DFT results

[vdW-DF2] Cu₁₂In₃Sn (P4/mmm) (remark: doubtful: it includes the strain energy of another functional's geometry): formation energy from the elements = 0.23 eV/atom
[r2SCAN] MoCu₃S₄ (Ima2): formation energy from the elements = -0.34 eV/atom